DFT results

Task: estimate the r2SCAN+rVV10 result for the band of the Si-N stretch of NH2 bonded to Si (mixed with the antisymmetric Si-N stretch of NH bonded to two Si; 4 modes per cell) at the reacting site before the step N-H* + Hf(NMe2)4 → N-Hf(NMe2)3* + HNMe2 on β-Si3N4(10-10) with 4.5 NH2 and 4.5 NH per nm² (1.3 nm² cell) (remark: such values missed their lab check in r2SCAN+rVV10).
Answer: position of the band's lowest-lying mode in the harmonic approximation 802 cm⁻¹, position of the band's highest-lying mode in the harmonic approximation 856 cm⁻¹, band position in the harmonic approximation with the electric vector perpendicular to the surface 855 cm⁻¹ and harmonic wavenumber for an electric field parallel to the surface 846 cm⁻¹

Q: What does r2SCAN+rVV10 give for the band of the antisymmetric C-H stretch of CH3 bonded to O (4 modes per cell) at the reacting site after the step O-H* + SiPh(OMe)3 → O-SiPh(OMe)2* + MeOH on OH-terminated α-Al$_{2}$O$_{3}$(0001) with 15.3 bridging OH nm⁻² (1.4 nm² cell) (remark: such values missed their lab check in r2SCAN+rVV10; the product may have lower forms)?
A: The position of the band's lowest-lying mode in the harmonic approximation is 3062 cm⁻¹, the position of the band's highest-lying mode in the harmonic approximation is 3093 cm⁻¹, the band position in the harmonic approximation with the electric vector perpendicular to the surface is 3080 cm⁻¹ and the harmonic wavenumber for an electric field parallel to the surface is 3072 cm⁻¹.

Task: estimate the r2SCAN+rVV10 result for the band of the Si-H stretch of SiH bonded to three C (5 modes per cell) at the reacting site before the step Si-H* + Hf(NMe2)4 → Si-Hf(NMe2)3* + HNMe2 on 4H-SiC(0001), with one H on each top Si atom (1.0 nm² cell).
Answer: position of the band's lowest-lying mode in the harmonic approximation 2174 cm⁻¹ and position of the band's highest-lying mode in the harmonic approximation 2186 cm⁻¹

Task: estimate the r2SCAN+rVV10 result for the band of the bend of SiH bonded to three Si (4 modes per cell) at the reacting site after the step Br* + H* → HBr(g) (at two bonded surface atoms (Ge-Br and Ge-H)) on otherwise hydrogen-terminated Si(110) surface (1.3 nm² cell) (remark: the product may have lower forms).
Answer: position of the band's lowest-lying mode in the harmonic approximation 618 cm⁻¹ and position of the band's highest-lying mode in the harmonic approximation 635 cm⁻¹

Task: estimate the r2SCAN+rVV10 result for the band of the umbrella of CH3 bonded to Si (3 modes per cell) at the reacting site after the step S-H* + SiMe3(NMe2) → S-SiMe3* + HNMe2 on SH/H-terminated Ge(100)-(2×1) (one of each per dimer, all SH on the same side of the dimer row) (1.3 nm² cell) (remark: the product may have lower forms).
Answer: position of the band's lowest-lying mode in the harmonic approximation 1262 cm⁻¹ and position of the band's highest-lying mode in the harmonic approximation 1272 cm⁻¹

Q: What does r2SCAN+rVV10 give for the band of the rock of CH3 bonded to Si (mixed with the antisymmetric Si-C stretch of CH3 bonded to Si; the 2nd highest in wavenumber of 3 such; 2 modes per cell) at the reacting site before the step O-SiMe3* + Al2Me6 → O-Al2Me5* + SiMe4 (earlier: SiMe3(NMe2) binds at O-H and loses NMe2 as HNMe2) on SiO$_{2}$(101) (α-cristobalite, 4.9 single silanols/nm²) (1.6 nm² cell) (remark: such values missed their lab check in r2SCAN+rVV10)?
A: The position of the band's lowest-lying mode in the harmonic approximation is 758 cm⁻¹ and the position of the band's highest-lying mode in the harmonic approximation is 768 cm⁻¹.

Q: What does r2SCAN+rVV10 give for the band of the bend of OH bonded to two Hf (the 3rd highest in wavenumber of 3 such; 3 modes per cell) at the reacting site before the step O-H* + MoO2Cl2 → O-MoO2Cl* + HCl on hydroxylated m-HfO$_{2}$(001) (7.6 μ-OH per nm²) (1.1 nm² cell) (remark: such values missed their lab check in r2SCAN+rVV10; less sure, as it couples to atoms that were held)?
A: The position of the band's lowest-lying mode in the harmonic approximation is 626 cm⁻¹ and the position of the band's highest-lying mode in the harmonic approximation is 645 cm⁻¹.

Q: What does r2SCAN+rVV10 give for the band of the Ga-O stretch of OH bonded to Ga and In (2 modes per cell) at the reacting site after the step O-GaMe2* + H2O → O-GaMe(OH)* + CH4 (earlier: GaMe3 binds at O-H and loses Me as CH4) on InGaZnO$_{4}$ (amorphous, surface OH: 6.9 nm⁻²) (1.2 nm² cell) (remark: such values missed their lab check in r2SCAN+rVV10; one small patch, and a learned potential made the glass; the product may have lower forms)?
A: The position of the band's lowest-lying mode in the harmonic approximation is 524 cm⁻¹ and the position of the band's highest-lying mode in the harmonic approximation is 550 cm⁻¹.

Task: estimate the r2SCAN+rVV10 result for the band of the rock of SH2 bonded to Zn (mixed with the wag of SH2 bonded to Zn; 3 modes per cell) at the reacting site before the step S-H* + SiMe3(NMe2) → S-SiMe3* + HNMe2 on zincblende ZnS(110) surface with one H$_{2}$S adsorbed per surface Zn atom and 1/3 of the molecules dissociated to SH + H (1.2 nm² cell).
Answer: position of the band's lowest-lying mode in the harmonic approximation 584 cm⁻¹ and position of the band's highest-lying mode in the harmonic approximation 610 cm⁻¹

Task: estimate the r2SCAN+rVV10 result for the band of the W-F stretch of F bonded to Mo and W (2 modes per cell) at the reacting site before the step WF5* → WF4* + F* (earlier: WF6 dissociates at its bond to F) on pristine Mo(110) (1.1 nm² cell) (remark: such values missed their lab check in r2SCAN+rVV10).
Answer: position of the band's lowest-lying mode in the harmonic approximation 499 cm⁻¹ and position of the band's highest-lying mode in the harmonic approximation 517 cm⁻¹

Q: What does r2SCAN+rVV10 give for the band of the symmetric C-H stretch of CH3 bonded to Si (3 modes per cell) at the reacting site after the step O-H* + SiMe3(NMe2) → O-SiMe3* + HNMe2 on Si$_{0.5}$Ge$_{0.5}$(100) decorated with OH on each dimer's Si atom and H on its Ge atom, zigzag along the row (1.2 nm² cell) (remark: one random arrangement of the alloy; the product may have lower forms)?
A: The position of the band's lowest-lying mode in the harmonic approximation is 2990 cm⁻¹ and the position of the band's highest-lying mode in the harmonic approximation is 3016 cm⁻¹.